Within PBEsol ΔSCF on r²SCAN+rVV10 geometries, a Cl atom (bonded to Hf; accepting 2 H bonds from N; one of 4 alike) of intact adsorbed HfCl4 on NH-terminated TiN(111) (1 ML of NH on the sites of the next N layer) (surface coverage 1.08 nm⁻²) (remark: not checked against measurements; an idealized termination) is found to have a Cl 2p3/2 binding energy shift relative to Cl bonded to Hf in gas-phase HfCl4 (work function of the adsorbate-free surface added) of -5.52 eV.

Within RPBE on rescaled r²SCAN geometries, an extra Br atom in amorphous Ti37Al27C36 (in one cell, at the most stable site, with nearby atoms Al 2.47, Al 2.76, Ti 2.77, Ti 2.77, Ti 2.87 Å away, without zero-point energy) (remark: not checked against measurements; a site's energy may be too low, if the glass itself settled; a most stable site has a host atom moved to another place, and a lower one may have been missed; a learned potential made the glass) is found to have an incorporation energy per atom at the most stable site (Br2 gas reference) of 0.66 eV.

P on Si's site near the interface of SiO2 on Si(001) (model 3) (0.3 Å from interface 1 on the Si side) was studied in HISS (remark: one site in one model; one charge is only metastable; the same calculation in HSE06 missed its lab check), where its energy of the 0/-1 charge transition level above the valence-band maximum of silicon equals 1.52 eV.

Within RPBE on rescaled r²SCAN geometries, N bound to the O vacancy in IrO2 in P42/mnm (3 Ir and 1 O around the nitrogen atom) (remark: not checked against measurements) is found to have a binding energy of interstitial nitrogen to the vacancy excluding ZPE (positive for attraction) of 5.30 eV and a N–vacancy binding energy (relative to interstitial N, positive for attraction, with r2SCAN ZPE correction) of 5.31 eV.

N at the Σ13 (510)[001] symmetric tilt grain boundary in fcc Cu (interstitial, 3.07 solute atoms per nm²) was studied in LAK + Landauer transport (remark: the same calculation in r2SCAN missed its lab check on pure metals' clean boundaries; may not be converged), where its added area-specific resistance vs. the undoped boundary equals 0.416 fΩ m², its resistance-area product equals 0.532 fΩ m², its electron reflection coefficient R (mean) equals 37.5 % and its Landauer conductance per unit cross-sectional area equals 0.7046 ×10¹⁵ S/m².

Within PBEsol on HSE06 geometries, Li on Mg's site next to N on O's site in MgO in Fm-3m (charge +3, spin 1/2, about Cs symmetry, nucleus: O with 6 Mg at 2.09 to 2.15 Å, 2.56 Å from the atom with the most spin) is found to have an isotropic hyperfine interaction with the oxygen-17 nucleus of -1.17 MHz, a ¹⁷O anisotropic HFCC A_aniso (A∥ = A_iso + 2A_aniso) of -5.30 MHz, a ¹⁷O NQCC of 0.90 MHz and an integrated spin magnetization in the atom's Voronoi volume of 0.032 electrons.

Ir(CO)3(ads) on CH3C-precovered Ir(111) with a CH3C areal density of 6.2 × 10^14 cm⁻² (1.61 nm² surface supercell) was studied in rev-vdW-DF2, where its Bader charge on the adsorbate (net) equals -0.54 e, its adsorption-induced work function change equals 0.56 eV and its maximum harmonic vibrational wavenumber of the adsorbate equals 1950 cm^-1.

Within DFT-HSE06, a Si DB backed by three Si atoms near the Si(001)/HfSiO4 interface (0.5 Å into the Si from interface 2, the lower (001) face of Si against HfSiO4, total charge 0, reaction: Si-Cl + H2O → Si-OH + HCl) (remark: one path at one site in one model; the climb out of an intermediate well exceeds this barrier; more than one step, with one saddle converged; not checked against measurements) is found to have an energy of the transition state relative to the final state of 0.08 eV.

A Zn atom (bonded to 5 O; 3.79 Å from the defect) at an O vacancy (charge +2; the missing O was bonded to 2 In and 2 Zn; nearest metals Zn at 2.1 Å, Zn at 2.3 Å, In at 2.4 Å, In at 2.4 Å and Zn at 2.8 Å) in amorphous indium zinc oxide with an atomic In:Zn ratio of 1:2 was studied in DFT-r2SCAN (remark: such values missed their lab check; a learned potential made the glass; includes a lasting rearrangement of the glass), where its ⁶⁷Zn NMR quadrupolar coupling parameter C_Q equals 17.7 MHz and its quadrupolar asymmetry parameter ηQ equals 0.61.

Within r²SCAN+rVV10, the reaction H2O(g) → O(surface) + H2(g) on pristine CoSi2(111) slab with Si-Co-Si trilayer termination after O adsorption at 12.8 per nm² (surface unit cell of 1.10 nm²) (remark: not checked against measurements; a rebuilt layer, which a real surface needn't reach) is found to have a mean reaction energy between zero coverage and this coverage of -1.65 eV.

Within r²SCAN molecular dynamics, one impact of a neutral 25 eV Ar atom on β-Si3N4 (0001) face with 6.0 NH2/nm² plus 6.0 NH/nm², after 6.0/nm² of the NH2 were swapped for F (incident at 0° to the surface normal, trajectory 0.14 Å from H (height 0.7 Å above the top) and 0.53 Å from N (depth 0.2 Å below the top), 0 K slab) (remark: not checked against measurements; a longer run might end differently; one trajectory, not a mean) is found to have a number of substrate bonds left broken of 0.00.

As on C's site next to Mg on C's site in C in Fd-3m (charge 0, spin 1/2, about C3v symmetry, nucleus: C with 3 C at 1.52 to 1.53 Å and 1 As at 1.83 Å, 1.83 Å from the atom with the most spin, mean of 3 alike) was studied in DD-PBE0 on HSE06 geometries, where its ¹³C Fermi contact term a equals 10.7 MHz, its dipolar ¹³C hyperfine coupling constant T (A∥ = a_iso + 2T) equals 2.77 MHz and its integrated spin magnetization in the atom's Voronoi volume equals 0.024 electrons.

Within harmonic transition-state theory on optB88-vdW//rev-vdW-DF2, the decomposition of SiH3Cl* to SiH2Cl* + H* over silicon-terminated tetragonal MoSi2(112) with preadsorbed bromine (6.5 atoms/nm²) (1.24 nm² surface supercell) (remark: the same calculation in rev-vdW-DF2 missed its lab check on clean surfaces' barriers; the layer has a lower arrangement that the search missed; the barrier may be too high, as the path starts above the reactants' lowest state; the surface itself rearranges; the layer rearranges into a higher form than its reference, and a lower one may exist) is found to have a log10 of the reactive uptake coefficient at 300 °C, excluding site blocking by the layer of -9.8.

Within rev-vdW-DF2, an ordered monolayer of the amine C18H39N (R-NH2 → RNH2*, R = octadecyl) on bare rutile GeO2(110) (packing density 4.2 molecules/nm², 3 per supercell) (remark: sensitive to the slab's thickness; not every molecule is bonded to the surface) is found to have a number of gauche dihedrals in the tail chains of 0 per cell, a mean number of adsorbate–substrate bonds of 0.67 per molecule and an average N–Ge bond length (molecule–surface) of 2.08 Å.

B1-phase AlN with In occupying 12.5% and Y occupying 12.5% of cation sites (0 GPa, Al36In6Y6N48 quasirandom supercell, single configuration) was studied in r²SCAN+rVV10, where its Q_Bader(Al), mean equals 2.52 e, its Q_Bader(Y), mean equals 1.99 e, its Q_Bader(In), mean equals 1.67 e and its Q_Bader(N), mean equals -2.34 e.

A Si dangling bond (backed by three Si, a centre of the Pb family) with B in place of the Si near the interface of SiO2/Si0.75Ge0.25(110) interface with the Si0.75Ge0.25 strained to Si (0.8 Å from interface 2 on the Si0.75Ge0.25 side) was studied in DFT-r2SCAN (remark: one site in one model; shallow levels aren't counted), where its charge state stable throughout the band gap of Si0.75Ge0.25 equals 0.00 e.

The ligand transfer F* + TiCl4 → Cl* + TiFCl3, which hands Cl to a top Ga atom (originally bonded to 5 F) on amorphous-state GaF3 (surface unit cell of 1.39 nm²) was studied in rev-vdW-DF2//r²SCAN+rVV10 (remark: not checked against measurements; a ligand has nearly transferred in the adsorbed state; one site of one small amorphous model), where its pre-reaction adsorption energy, negative for a bound state equals -1.05 eV.

Within r²SCAN+rVV10, a short-circuited asymmetric capacitor of tetragonal PbTiO3 (001) (P4mm) on SrRuO3(001) with SrO termination, topped by Al(001) (17 cation planes thick, ending in TiO2, cubic perovskite SrRuO3 and fcc Al strained to fit the film, abrupt single-domain model, polarized away from the top interface, reached by spontaneous reversal from the opposite polarity, planes counted from the interface that the polarization points away from) (remark: not checked against measurements; an electrode reconstructed) is found to have a mean Bader charge per cation in cation plane 1 of 2.18 e, a mean Bader charge per cation in cation plane 2 of 1.42 e, a mean Bader charge per cation in cation plane 3 of 2.27 e, a mean Bader charge per cation in cation plane 4 of 1.42 e, a mean Bader charge per cation in cation plane 5 of 2.28 e and a mean Bader charge per cation in cation plane 6 of 1.42 e.

Within DFT (LDA), Mg/Nb co-substituted Pca2₁ ZrO2 (Mg on 6.25% of cation sites, Nb on 12.5% of cation sites) (cell and ions relaxed to zero stress, single Zr26Nb4Mg2O64 SQS cell, single-domain state, 1 along the long axis, 3 along P measured from the fluorite phase) (remark: not checked against measurements) is found to have a stiffness coefficient C11 of 371 GPa, a stiffness coefficient C22 of 375 GPa, a stiffness coefficient C33 of 362 GPa, a stiffness coefficient C23 of 125 GPa, a stiffness coefficient C13 of 113 GPa and a stiffness coefficient C12 of 150 GPa.

A surface F atom (bonded to 2 Hf; 3.1 Å below the adsorbate-free surface's top heavy atom) beside intact adsorbed MgCp2 on fluorinated (-111) face of monoclinic-phase HfO2 carrying 18.3 fluorine atoms per square nanometer (surface coverage 0.76 nm⁻²) was studied in r²SCAN ΔSCF on r²SCAN+rVV10 geometries (remark: its lab check passed, but had no case like this; the surface is metastable, as it has a lower form; partly dissociated, with a bond stretched by over 18%; a bond of the surface opens), where its binding energy Eb of the fluorine 1s level with respect to the vacuum level of the surface without adsorbates (calibrated to one measured line) equals 693.40 eV.

Within DFT-HSE06, V(O)-La(Al) in α-Al2O3 in R-3c (spin state with total moment 1 μB for defect charge +3 and 0 μB for defect charge +2) is found to have a total mass-weighted distortion ΔQ (+3/+2) of 1.61 amu^½ Å and a ΔR_max between charge states +3 and +2 of 0.16 Å.

Within RPBE on r²SCAN geometries, Ge on Ti's site in amorphous Ti47N33O20 (mean over sites) (remark: not checked against measurements; a learned potential made the glass; some hops don't start from their lowest state; sites were chosen for an easy hop of the host's atom) is found to have a binding energy of the solute–V_Ti pair at neighbouring sites (positive = bound) of 0.17 eV, an Em (hop into adjacent Ti vacancy) of 0.59 eV and a vacancy-mechanism activation energy referenced to Ti self-diffusion, ΔEm − Eb with Eb positive for attraction of -0.56 eV.

the gas-phase abstraction Rh(EtCp)(CO)2 + Cl → Rh(cyclo[C(CH2CH2)CHCHCHCH])(CO)2 + HCl was studied in transition-state theory with Eckart tunneling on ωB97M-V//ωB97X-D3(BJ) (remark: not checked against measurements; the pair may be trapped as a complex), where its log10 of the bimolecular rate constant in cm³/(molecule·s) at 100 °C (high-pressure limit) equals -10.8, its log10 of the bimolecular rate constant in cm³/(molecule·s) at 200 °C (high-pressure limit) equals -11.1, its log10 of the bimolecular rate constant in cm³/(molecule·s) at 300 °C (high-pressure limit) equals -11.2 and its log10 of the bimolecular rate constant in cm³/(molecule·s) at 400 °C (high-pressure limit) equals -11.3.

Within r²SCAN+rVV10, the band of the Si-C stretch of CH3 bonded to Si (one mode per cell) at the reacting site before the step Cl* + SiMe3* → SiMe3Cl (earlier: SiMe3Cl dissociates at its bond to Cl) on bare Mo(110) (1.1 nm² cell) is found to have a mean internuclear distance r of the bonds taking part in the stretch of 1.895 Å and an axial component of the bond's Cartesian interatomic force constant of 12.0 eV/Å².

Within rev-vdW-DF2//r²SCAN+rVV10, the reaction Ga-O-H* + TiCl4 → Ga-O-TiCl3* + HCl (next cycle's ligand exchange; following O-H* + GaMe3 → O-GaMe2* + CH4 and then O-GaMe2* + H2O → O-GaMe(OH)* + CH4 and then O-GaMe(OH)* + H2O → O-Ga(OH)2* + CH4; the grafted Ga is bonded to one O and one OH of the surface) on α-cristobalite SiO2(101) slab with 4.9 single Si–OH groups per square nanometer of surface (1.63 nm² surface cell) (remark: r2SCAN+rVV10 missed its lab check on barriers; the starting surface has a lower form) is found to have an E(TS) − E(adsorbed reactants) of 0.64 eV, a TS energy relative to isolated reactants of -0.30 eV, a reverse barrier from the adsorbed products of 0.32 eV and an overall Ea (max. rise from any state to a later state, incl. desorption) of 0.64 eV.

Within DD-PBE0 on HSE06 geometries, V(O)-La(Hf) in HfZrO4 in Pc (polar orthorhombic phase, Hf and Zr in alternate (001) planes, charge -2, spin 1/2, on the O site with 2 Hf and 1 Zr at a mean 2.11 Å, about C1 symmetry, nucleus: La with 7 O at 2.33 to 2.89 Å, part of the defect, 3.53 Å from the atom with the most spin) (remark: hardly checked against measurements for such a metal; the isotropic part lacks core polarization) is found to have an isotropic part of the ¹³⁹La hyperfine tensor of -27.8 MHz and a ¹³⁹La dipolar hyperfine term A_dip (A∥ = A_iso + 2A_dip) of 7.17 MHz.

gaseous ZrCl2(OiPr) (name: dichloro(isopropoxo)zirconium) was studied in G0W0@ωB97X-D3(BJ)//ωB97X-D3(BJ) (remark: not checked against measurements), where its binding energy of occupied level 7 counted down from the HOMO, degenerate levels counted once equals 12.9 eV, its binding energy of occupied level 8 counted down from the HOMO, degenerate levels counted once equals 13.5 eV, its binding energy of occupied level 9 counted down from the HOMO, degenerate levels counted once equals 14.2 eV, its binding energy of occupied level 10 counted down from the HOMO, degenerate levels counted once equals 14.3 eV, its binding energy of occupied level 11 counted down from the HOMO, degenerate levels counted once equals 15.4 eV and its binding energy of occupied level 12 counted down from the HOMO, degenerate levels counted once equals 16.0 eV.

Within RPBE//r²SCAN+rVV10, a neutral Ga atom on Ge's site in Ge(110) surface with H termination (surface cell area 1.36 nm²) (remark: r2SCAN+rVV10 missed its lab check) is found to have an E_seg(6→surface), negative = favourable of 0.20 eV, a 6th-to-2nd-layer segregation energy, negative when segregation is favoured of 0.08 eV, a ΔE_seg(L6→L3), negative for favourable segregation of 0.03 eV, an E_seg(6→4), negative = favourable of 0.00 eV and an E_seg(6→1) with the top-site H removed as ½ H2, negative if favourable of 0.07 eV.

Within DFT-HSE06, the point defect Li(Al) in Ga3AlP4 in P-43m (ordered alloy) is found to have a minimum Li–Ga interatomic distance in charge state +4 of 2.46 Å, a displacement of Li from the lattice site in charge state +4 of 2.43 Å, a minimum Li–P interatomic distance in charge state 0 of 2.35 Å, a displacement of Li from the lattice site in charge state 0 of 0.05 Å, a minimum Li–P interatomic distance in charge state -1 of 2.32 Å and a displacement of Li from the lattice site in charge state -1 of 0.06 Å.

An O atom (bonded to 1 Al at 1.76 Å, 1 Ga at 1.81 Å and 1 Zn at 2.04 Å; 4.7 Å from the defect's centre; 0.1 Å into the amorphous InGaZnO4 from the interface) at an O vacancy (charge 0; 0.2 Å into the amorphous InGaZnO4 from the interface) in a stack of all-amorphous Al2O3-on-InGaZnO4 stack was studied in PBEsol ΔSCF on HSE06 geometries (remark: atoms' shifts narrowly missed their lab check; one small model of the interface), where its oxygen 1s binding energy minus its average over the interior of the amorphous InGaZnO4 lacking the defect equals 0.39 eV, its initial-state contribution to the O 1s core-level shift relative to the mean line position inside defect-free amorphous InGaZnO4 equals -0.37 eV and its O 1s CLS, screening part (ref. mean line inside defect-free a-InGaZnO4) equals 0.76 eV.

Within DFT-r2SCAN, O_i defect in amorphous In-Ga-Zn oxide, cation ratio In:Ga:Zn = 2:1:2 (at a site where it rests at charge 0 as a peroxide ion, with O bonded to Zn at 2.10 Å, In at 2.20 Å, In at 2.23 Å, and O bonded to In at 2.30 Å, In at 2.41 Å, In at 2.44 Å, Fermi level at the conduction band minimum, against ½O2) (remark: a learned potential made the glass; not checked against measurements, and a related check on crystals missed; one site in one model) is found to have an energy of formation for charge state 0 of 0.64 eV and an energy of formation for charge state -2 of -0.81 eV.

Within transition-state theory with Eckart tunneling on ωB97M-V//ωB97X-D3(BJ), the gas-phase ligand exchange TaHF4 + SiH4 → TaH2F3 + SiH3F (remark: not checked against measurements) is found to have a log10 of the reaction efficiency k/k_coll at 100 °C in the high-pressure limit of -15.6, a log10 of the reaction efficiency k/k_coll at 200 °C in the high-pressure limit of -13.2, a log10 of the reaction efficiency k/k_coll at 300 °C in the high-pressure limit of -11.6 and a log10 of the reaction efficiency k/k_coll at 400 °C in the high-pressure limit of -10.4.